r²SCAN run on AgCuAu3Sn3 (P3m1) finished: ΔHf = -0.05 eV/atom
HSE06 run on Mg2Be3S4Se (Imm2) finished: ΔHf = -1.20 eV/atom
r²SCAN run on Hf3TaFe4 (P4/mmm) finished: ΔHf = -0.10 eV/atom
optPBE-vdW run on Ca2RuAg3O6 (C2/m) (remark: doubtful: it includes the strain energy of another functional's geometry) finished: ΔHf = -1.57 eV/atom
r²SCAN run on Ti4TaAl5 (P4/mmm) finished: ΔHf = -0.42 eV/atom
r²SCAN+D3(BJ) run on TiSn2S4Se2 (P-3m1) finished: ΔHf = -0.81 eV/atom
HSE06 run on MgZrAu (P4/nmm) finished: ΔHf = -0.47 eV/atom
PET-OMat-S (machine-learned potential) run on Co6Pd5Ni (Immm) (remark: doubtful: it relaxed to a cell whose proportions differ from the given one's by over 8%) finished: ΔHf = 0.07 eV/atom
rev-vdW-DF2 run on In2Ga4Te3S3 (Cm) finished: ΔHf = -0.45 eV/atom
MACE-MPA-0 (machine-learned potential) run on AuCoS2 (C2/c) finished: ΔHf = -0.26 eV/atom
MACE-MPA-0 (machine-learned potential) run on CsInHgSe2 (Cmme) finished: ΔHf = -0.43 eV/atom
HSE06 run on Sr2Si3O8 (C2/m) finished: ΔHf = -2.89 eV/atom
r²SCAN run on TaNb3As2P2 (Cm) finished: ΔHf = -0.92 eV/atom
OFR2 run on ZrGe2 (P4/nmm) finished: ΔHf = -0.39 eV/atom
PBEsol run on Nb4Ge2BC (P312) finished: ΔHf = -0.62 eV/atom
rSCAN run on SrNb2Se6 (P-31m) finished: ΔHf = -1.08 eV/atom